Relaxed structures from a DFT study of O on Sb's site at the Sb core of the 90° Shockley partial in GaSb (F-43m)

They can include metastable forms and reference structures, such as a clean host or a free molecule. Learned potentials proposed many of the starting structures, and made any amorphous part.

The defect in the dipole's cell (Ga288OSb287, net moment 1 μB), relaxed in r2SCAN:
576
Lattice="21.2393 -21.3152 0.0118 23.7565 21.3152 -0.032 0 0 17.3492" pbc="T T T"
Sb 22.12 -18.207 0.011
Ga 24.596 -17.308 0.011
Sb 24.49 -14.651 0.008
Sb 16.975 -14.64 0.007
Ga 19.486 -13.749 0.01
Ga 26.957 -13.716 0.006
Sb 11.882 -11.105 0.017
Sb 19.45 -11.086 0.007
Sb 26.924 -11.076 0.004
Ga 21.963 -10.203 0.004
Sb 29.439 -7.565 0.001
Sb 21.994 -7.543 0.005
Ga 24.504 -6.653 0.001
Ga 9.304 -6.621 0.016
Ga 16.986 -6.643 -0.001
Sb 31.99 -4.082 -0.004
Sb 9.21 -3.955 0.019
Ga 4.139 -3.102 0.016
Ga 19.665 -3.108 -0.006
Sb 20.011 -0.459 -0.003
Ga 1.223 0.449 0.032
Sb 22.851 3.104 -0.008
Sb 38.346 3.055 -0.003
Sb 15.512 3.244 0
Ga 33.075 3.87 0.037
Ga 25.376 4.007 -0.015
Ga 40.843 4.015 -0.016
Ga 17.993 4.056 0
Sb 33.1 6.574 0.008
Sb 18.064 6.688 0.008
Sb 25.498 6.665 -0.007
Ga 28.022 7.542 -0.007
Ga 35.625 7.511 -0.012
Ga 20.548 7.564 -0.002
Sb 13.119 10.205 -0.01
Sb 20.573 10.21 0.007
Sb 28.062 10.207 -0.005
Ga 15.613 11.033 0.04
Ga 23.058 11.109 -0.007
Ga 30.58 11.093 0.008
Sb 23.019 13.765 -0.008
Sb 30.555 13.765 -0.006
Ga 18.062 14.573 -0.001
Ga 25.511 14.657 -0.013
Sb 25.397 17.314 -0.022
Ga 20.366 18.179 -0.027
Ga 31.94 -6.721 0.078
Sb 3.767 -0.446 0.096
Ga 8.597 0.433 0.077
Sb 15.604 13.664 0.104
Ga 34.481 -3.308 0.222
Ga 14.946 0.683 0.339
Sb 34.978 -0.72 0.687
Ga 12.657 0.668 1.338
Sb 37.613 -0.664 1.917
Sb 13.231 -3.857 2.002
Sb 11.875 3.161 2.023
Ga 13.177 -6.548 2.093
Sb 28.312 -4.025 2.141
Ga 23.442 -3.099 2.126
Ga 15.864 -3.038 2.141
Sb 31.105 -0.506 2.085
Sb 23.734 -0.447 2.135
Ga 26.282 0.45 2.071
Ga 42.502 0.468 2.134
Sb 26.639 3.096 2.134
Ga 29.217 3.935 2.122
Ga 7.029 4.054 2.122
Ga 14.283 4.159 2.134
Sb 29.301 6.618 2.141
Ga 9.415 7.589 2.102
Sb 21.629 17.288 2.144
Ga 24.102 18.192 2.144
Sb 18.384 -18.195 2.174
Ga 20.876 -17.295 2.18
Sb 20.752 -14.642 2.175
Sb 28.189 -14.623 2.156
Ga 15.659 -13.796 2.177
Ga 23.246 -13.756 2.173
Sb 15.655 -11.107 2.169
Sb 23.204 -11.101 2.171
Sb 30.627 -11.101 2.155
Ga 33.128 -10.298 2.183
Ga 10.624 -10.167 2.189
Ga 18.181 -10.206 2.178
Ga 25.693 -10.204 2.174
Sb 33.122 -7.678 2.22
Sb 25.721 -7.553 2.17
Sb 10.636 -7.467 2.178
Sb 18.219 -7.532 2.184
Ga 20.749 -6.656 2.174
Ga 28.217 -6.681 2.164
Sb 5.445 -3.968 2.197
Sb 20.9 -3.994 2.163
Ga 38.006 -3.275 2.18
Ga 30.796 -3.156 2.151
Ga 7.956 -3.02 2.232
Sb 16.409 -0.419 2.245
Ga 18.904 0.448 2.198
Ga 5.078 0.456 2.25
Sb 4.593 3.1 2.169
Sb 19.144 3.103 2.172
Ga 36.934 3.853 2.16
Ga 21.641 4.001 2.166
Sb 36.886 6.564 2.151
Sb 21.759 6.658 2.169
Sb 14.346 6.77 2.174
Ga 31.844 7.488 2.19
Ga 16.846 7.555 2.182
Ga 24.258 7.562 2.162
Sb 16.856 10.184 2.204
Sb 24.3 10.222 2.166
Sb 31.871 10.188 2.17
Ga 19.329 11.087 2.177
Ga 26.806 11.115 2.161
Sb 19.294 13.734 2.183
Sb 26.783 13.779 2.16
Ga 21.765 14.636 2.166
Ga 29.293 14.681 2.166
Sb 23.764 20.852 2.155
Ga 35.596 -6.831 2.303
Sb 34.288 2.996 2.274
Sb 35.574 -4.204 2.41
Sb 7.671 -0.355 2.415
Ga 33.55 0.431 2.591
Sb 12.668 -0.373 3.871
Ga 12.081 -2.971 4.225
Sb 41.221 -0.468 4.242
Ga 29.87 0.448 4.205
Ga 38.648 0.447 4.199
Ga 10.671 4.111 4.224
Sb 22.125 -18.205 4.348
Sb 16.972 -14.653 4.34
Sb 24.481 -14.656 4.343
Ga 19.484 -13.761 4.342
Ga 26.958 -13.766 4.339
Sb 19.45 -11.1 4.341
Sb 26.908 -11.121 4.339
Ga 29.389 -10.252 4.328
Ga 14.399 -10.158 4.327
Ga 21.959 -10.215 4.34
Sb 21.995 -7.556 4.337
Sb 29.382 -7.621 4.339
Sb 14.417 -7.462 4.301
Ga 24.498 -6.658 4.335
Sb 31.883 -4.237 4.297
Sb 24.614 -4.002 4.316
Ga 19.65 -3.086 4.334
Ga 27.113 -3.105 4.302
Sb 27.384 -0.453 4.285
Ga 22.544 0.449 4.347
Ga 1.24 0.456 4.327
Sb 15.426 3.121 4.287
Sb 22.871 3.101 4.325
Sb 30.436 3.06 4.335
Sb 38.318 3.092 4.315
Sb 8.204 3.23 4.325
Ga 17.919 3.984 4.337
Ga 25.398 4.001 4.309
Ga 40.842 4.002 4.305
Sb 10.654 6.739 4.257
Sb 25.516 6.666 4.319
Ga 20.519 7.534 4.337
Ga 28.042 7.55 4.308
Ga 35.632 7.505 4.331
Ga 13.126 7.603 4.35
Sb 20.554 10.187 4.344
Sb 28.09 10.227 4.318
Ga 23.041 11.093 4.337
Ga 30.614 11.136 4.33
Sb 23.007 13.75 4.338
Sb 30.621 13.828 4.325
Ga 25.497 14.641 4.329
Sb 25.36 17.296 4.324
Ga 20.404 18.196 4.322
Ga 24.602 -17.305 4.351
Sb 11.886 -11.108 4.351
Ga 31.88 -6.849 4.372
Ga 16.966 -6.604 4.351
Ga 9.388 -6.5 4.355
Sb 39.214 -4.075 4.379
Sb 17.065 -3.931 4.356
Sb 9.411 -3.788 4.358
Ga 4.096 -3.119 4.353
Sb 3.749 -0.458 4.351
Sb 19.995 -0.439 4.416
Ga 15.149 0.444 4.394
Ga 33.059 3.89 4.449
Sb 18.031 6.637 4.35
Sb 33.095 6.587 4.396
Sb 13.118 10.222 4.368
Ga 15.621 11.023 4.382
Sb 15.609 13.647 4.431
Ga 18.055 14.594 4.362
Ga 34.286 -3.298 4.555
Ga 8.787 0.663 4.691
Sb 33.799 -0.7 5.05
Ga 11.07 0.655 5.695
Sb 31.145 -0.668 6.226
Ga 30.731 -3.265 6.434
Sb 37.657 -0.509 6.43
Ga 42.483 0.452 6.42
Sb 11.816 3.147 6.375
Ga 9.426 7.581 6.445
Sb 18.358 -18.207 6.512
Ga 20.857 -17.309 6.516
Sb 20.741 -14.652 6.516
Sb 28.188 -14.61 6.523
Ga 23.237 -13.767 6.515
Ga 15.707 -13.743 6.508
Sb 15.68 -11.071 6.493
Sb 23.192 -11.111 6.513
Sb 30.63 -11.097 6.496
Ga 10.626 -10.169 6.519
Ga 18.202 -10.194 6.508
Ga 25.681 -10.218 6.504
Ga 33.113 -10.238 6.545
Sb 25.701 -7.569 6.508
Sb 10.636 -7.471 6.52
Sb 18.239 -7.531 6.503
Ga 20.766 -6.657 6.507
Ga 28.193 -6.709 6.508
Ga 13.173 -6.551 6.491
Sb 28.251 -4.065 6.479
Sb 5.422 -4.004 6.508
Sb 20.894 -4 6.498
Sb 13.223 -3.858 6.479
Ga 37.949 -3.174 6.524
Ga 23.424 -3.1 6.498
Ga 7.919 -3.048 6.506
Ga 15.822 -3.001 6.548
Sb 23.756 -0.452 6.506
Ga 26.261 0.479 6.477
Sb 4.595 3.115 6.51
Sb 19.125 3.09 6.506
Sb 26.619 3.122 6.491
Ga 14.295 4.029 6.477
Ga 21.637 3.984 6.492
Ga 29.168 4.008 6.476
Ga 37.04 3.985 6.523
Ga 7.041 4.07 6.521
Sb 21.757 6.646 6.5
Sb 14.315 6.686 6.516
Sb 29.282 6.67 6.493
Sb 36.953 6.655 6.499
Ga 16.812 7.524 6.52
Ga 24.261 7.542 6.491
Ga 31.822 7.537 6.535
Sb 24.301 10.203 6.498
Sb 31.863 10.22 6.511
Ga 19.317 11.062 6.517
Ga 26.808 11.089 6.492
Sb 19.291 13.709 6.521
Sb 26.775 13.753 6.492
Ga 21.755 14.643 6.506
Ga 29.28 14.65 6.489
Sb 21.62 17.301 6.514
Ga 24.099 18.203 6.5
Sb 23.791 20.868 6.464
Sb 33.103 -7.615 6.574
Ga 35.593 -6.81 6.595
Sb 7.332 -0.431 6.614
Ga 18.678 0.45 6.577
Ga 4.851 0.452 6.557
Sb 34.52 3.058 6.623
Sb 16.836 10.164 6.552
Sb 35.558 -4.183 6.662
Sb 16.073 -0.34 6.736
Ga 35.23 0.485 6.932
Sb 11.069 -0.409 8.203
Ga 11.713 -3.002 8.55
Ga 30.133 0.461 8.501
Sb 14.449 -7.514 8.638
Sb 41.373 -0.469 8.628
Sb 27.556 -0.448 8.579
Ga 38.892 0.427 8.553
Ga 22.524 0.456 8.65
Sb 30.476 3.1 8.617
Ga 10.687 4.101 8.562
Sb 10.645 6.732 8.617
Sb 22.121 -18.205 8.686
Ga 24.597 -17.305 8.685
Sb 16.976 -14.638 8.683
Sb 24.492 -14.648 8.684
Ga 19.488 -13.747 8.688
Ga 26.958 -13.709 8.678
Sb 11.884 -11.097 8.692
Sb 19.452 -11.084 8.685
Sb 26.924 -11.068 8.677
Ga 14.409 -10.192 8.666
Ga 21.964 -10.202 8.684
Ga 29.412 -10.188 8.659
Sb 21.999 -7.542 8.685
Sb 29.435 -7.546 8.681
Ga 24.51 -6.65 8.684
Ga 31.919 -6.652 8.725
Ga 9.305 -6.621 8.69
Ga 16.988 -6.643 8.673
Sb 39.122 -4.094 8.717
Sb 9.212 -3.955 8.691
Sb 17.112 -3.981 8.667
Sb 24.64 -3.992 8.674
Sb 31.924 -4.011 8.674
Ga 4.141 -3.101 8.693
Ga 19.666 -3.108 8.672
Ga 27.161 -3.088 8.662
Sb 20.012 -0.46 8.672
Ga 1.224 0.451 8.709
Sb 8.27 3.118 8.661
Sb 22.854 3.102 8.667
Sb 38.347 3.057 8.679
Sb 15.515 3.241 8.677
Ga 33.08 3.898 8.739
Ga 25.379 4.007 8.662
Ga 40.844 4.016 8.664
Ga 17.996 4.055 8.676
Sb 33.102 6.595 8.694
Sb 18.066 6.687 8.686
Sb 25.5 6.664 8.668
Ga 28.024 7.54 8.672
Ga 35.63 7.522 8.665
Ga 13.113 7.618 8.683
Ga 20.551 7.563 8.672
Sb 20.574 10.209 8.682
Sb 28.065 10.205 8.671
Sb 13.09 10.262 8.725
Ga 15.598 11.049 8.717
Ga 23.061 11.107 8.668
Ga 30.582 11.094 8.683
Sb 23.021 13.763 8.67
Sb 30.556 13.765 8.669
Ga 18.04 14.585 8.679
Ga 25.513 14.654 8.664
Sb 25.401 17.313 8.659
Ga 20.339 18.177 8.688
Sb 3.767 -0.444 8.774
Ga 8.598 0.436 8.754
Sb 15.576 13.68 8.758
Ga 34.429 -3.281 8.861
Ga 14.948 0.68 9.014
Sb 34.972 -0.7 9.348
Ga 12.658 0.667 10.013
Sb 37.593 -0.654 10.592
Sb 13.231 -3.859 10.676
Sb 31.101 -0.497 10.747
Sb 11.877 3.16 10.698
Sb 28.195 -14.602 10.832
Sb 15.654 -11.107 10.844
Sb 23.216 -11.093 10.849
Sb 30.627 -11.065 10.829
Ga 13.176 -6.549 10.768
Sb 28.38 -3.998 10.829
Ga 23.411 -3.097 10.836
Ga 15.863 -3.042 10.815
Sb 23.728 -0.446 10.816
Ga 26.277 0.455 10.754
Ga 42.505 0.472 10.813
Sb 4.6 3.11 10.843
Sb 19.148 3.101 10.846
Sb 26.636 3.101 10.818
Ga 36.931 3.854 10.839
Ga 21.644 4 10.839
Ga 29.21 3.95 10.827
Ga 7.034 4.069 10.798
Ga 14.285 4.158 10.808
Sb 29.298 6.629 10.832
Sb 36.884 6.564 10.827
Sb 21.763 6.655 10.841
Sb 14.348 6.771 10.85
Ga 9.421 7.615 10.781
Ga 24.261 7.56 10.838
Sb 24.304 10.22 10.84
Sb 31.87 10.194 10.85
Ga 19.329 11.086 10.85
Ga 26.81 11.113 10.837
Sb 26.787 13.777 10.835
Ga 21.758 14.635 10.841
Ga 29.296 14.681 10.841
Sb 21.637 17.288 10.829
Ga 24.108 18.197 10.823
Sb 23.768 20.857 10.835
Sb 18.391 -18.191 10.852
Ga 20.882 -17.289 10.856
Sb 20.759 -14.636 10.852
Ga 15.658 -13.797 10.852
Ga 23.253 -13.747 10.85
Ga 10.624 -10.166 10.866
Ga 18.179 -10.207 10.854
Ga 25.706 -10.189 10.853
Ga 33.081 -10.145 10.91
Sb 10.637 -7.466 10.854
Sb 18.216 -7.533 10.86
Sb 25.741 -7.54 10.852
Ga 20.746 -6.657 10.851
Ga 28.231 -6.639 10.85
Sb 5.452 -3.968 10.87
Sb 20.88 -3.995 10.855
Ga 37.857 -3.273 10.919
Ga 7.962 -3.019 10.905
Sb 16.412 -0.426 10.917
Ga 18.905 0.446 10.873
Ga 5.082 0.463 10.925
Ga 31.841 7.497 10.874
Ga 16.846 7.564 10.855
Sb 16.852 10.195 10.874
Sb 19.285 13.732 10.853
Sb 33.043 -7.47 10.979
Ga 35.571 -6.817 10.954
Ga 30.92 -3.173 10.969
Sb 34.291 2.979 10.964
Sb 35.368 -4.206 11.128
Sb 7.673 -0.354 11.09
Ga 33.535 0.41 11.266
Sb 12.668 -0.376 12.545
Ga 12.081 -2.972 12.899
Sb 41.213 -0.463 12.916
Ga 29.87 0.415 12.874
Ga 38.638 0.451 12.868
Ga 10.673 4.114 12.896
Sb 10.655 6.745 12.928
Sb 22.142 -18.188 13.023
Ga 24.62 -17.28 13.025
Sb 16.971 -14.652 13.015
Sb 24.509 -14.624 13.018
Ga 19.484 -13.76 13.017
Ga 26.99 -13.71 13.013
Sb 11.883 -11.113 13.027
Sb 19.451 -11.099 13.016
Sb 26.969 -11.048 13.015
Ga 14.395 -10.161 13.003
Ga 21.961 -10.214 13.014
Ga 29.465 -10.131 13.003
Sb 21.995 -7.556 13.012
Sb 14.413 -7.466 12.977
Sb 29.499 -7.457 13.025
Ga 24.497 -6.656 13.008
Ga 16.961 -6.606 13.027
Ga 9.389 -6.499 13.031
Sb 39.187 -4.085 13.038
Sb 24.634 -4.003 13
Sb 17.054 -3.933 13.036
Sb 9.412 -3.788 13.033
Ga 4.107 -3.115 13.025
Ga 19.632 -3.086 13.019
Ga 27.146 -3.128 12.972
Sb 3.754 -0.454 13.025
Sb 27.381 -0.469 12.959
Ga 1.248 0.47 13.001
Ga 22.54 0.453 13.025
Sb 30.434 3.033 13.026
Sb 15.432 3.109 12.952
Sb 22.868 3.104 13.003
Sb 38.321 3.094 12.99
Sb 8.206 3.234 12.998
Ga 17.921 3.984 13.008
Ga 25.394 4.004 12.989
Ga 40.845 4.004 12.979
Sb 18.035 6.638 13.019
Sb 25.515 6.668 12.998
Ga 20.523 7.532 13.009
Ga 35.627 7.499 13.007
Ga 13.122 7.621 13.011
Ga 28.04 7.554 12.995
Sb 13.113 10.249 13.024
Sb 20.559 10.184 13.012
Sb 28.089 10.229 12.999
Ga 23.044 11.091 13.009
Ga 30.612 11.14 13.009
Sb 23.009 13.748 13.007
Sb 30.621 13.83 13.002
Ga 18.043 14.584 13.031
Ga 25.499 14.641 13
Sb 25.376 17.298 12.993
Ga 20.382 18.201 12.984
Sb 19.991 -0.439 13.094
Ga 15.152 0.435 13.065
Ga 33.049 3.879 13.126
Sb 33.091 6.579 13.073
Ga 15.619 11.041 13.051
Sb 15.589 13.664 13.094
Ga 31.955 -6.378 13.213
Ga 33.877 -3.558 13.325
Ga 8.788 0.665 13.364
O 32.166 -4.451 13.638
Sb 33.731 -0.852 13.69
Ga 11.071 0.655 14.368
Sb 31.121 -0.852 14.833
Ga 31 -3.549 14.925
Sb 11.817 3.146 15.045
Sb 28.397 -4.121 15.079
Sb 37.65 -0.516 15.096
Ga 26.261 0.471 15.147
Ga 42.483 0.454 15.09
Ga 14.3 4.017 15.136
Ga 9.428 7.589 15.115
Sb 23.794 20.873 15.133
Sb 18.362 -18.205 15.184
Ga 20.861 -17.307 15.189
Sb 20.743 -14.651 15.189
Sb 28.191 -14.601 15.196
Ga 15.696 -13.757 15.182
Ga 23.24 -13.767 15.188
Sb 15.672 -11.082 15.167
Sb 23.197 -11.113 15.185
Sb 30.634 -11.085 15.168
Ga 10.624 -10.172 15.195
Ga 18.196 -10.2 15.182
Ga 25.687 -10.223 15.177
Ga 33.11 -10.227 15.195
Sb 25.691 -7.581 15.181
Sb 10.635 -7.474 15.196
Sb 18.233 -7.535 15.177
Ga 20.759 -6.658 15.179
Ga 28.178 -6.739 15.178
Ga 13.171 -6.553 15.166
Sb 5.424 -4.003 15.183
Sb 20.894 -4.001 15.172
Sb 13.218 -3.86 15.156
Ga 37.906 -3.176 15.156
Ga 23.424 -3.103 15.166
Ga 7.92 -3.048 15.181
Ga 15.814 -3.002 15.228
Sb 23.754 -0.453 15.18
Ga 4.854 0.456 15.23
Sb 4.598 3.12 15.184
Sb 19.123 3.092 15.18
Sb 26.615 3.114 15.167
Ga 21.633 3.988 15.168
Ga 29.168 3.991 15.156
Ga 37.019 3.954 15.192
Ga 7.044 4.076 15.194
Sb 21.755 6.648 15.176
Sb 36.94 6.631 15.172
Sb 14.324 6.669 15.16
Sb 29.282 6.656 15.173
Ga 16.815 7.526 15.187
Ga 24.258 7.545 15.168
Ga 31.819 7.533 15.209
Sb 16.841 10.166 15.214
Sb 24.3 10.205 15.174
Sb 31.861 10.217 15.186
Ga 19.324 11.057 15.184
Ga 26.806 11.093 15.169
Sb 19.295 13.702 15.183
Sb 26.774 13.756 15.166
Ga 21.758 14.643 15.172
Ga 29.28 14.652 15.164
Sb 21.635 17.301 15.159
Ga 24.111 18.208 15.158
Sb 33.126 -7.592 15.254
Ga 35.622 -6.822 15.304
Sb 35.507 -4.203 15.321
Sb 7.333 -0.431 15.286
Ga 18.675 0.451 15.253
Sb 34.504 2.986 15.274
Sb 16.071 -0.341 15.412
Ga 35.188 0.383 15.569
Sb 11.069 -0.408 16.877
Ga 30.147 0.364 17.141
Ga 11.71 -3.002 17.226
Sb 27.556 -0.47 17.244
Ga 38.884 0.426 17.222
Ga 10.685 4.096 17.232
Ga 14.406 -10.197 17.34
Ga 29.415 -10.205 17.342
Sb 14.447 -7.517 17.312
Sb 39.163 -4.105 17.316
Sb 17.111 -3.98 17.342
Sb 24.691 -3.997 17.305
Ga 27.238 -3.116 17.262
Sb 41.37 -0.47 17.294
Ga 22.523 0.457 17.322
Sb 30.482 3.028 17.267
Sb 8.268 3.114 17.333
Sb 10.646 6.725 17.283
Ga 13.127 7.574 17.325
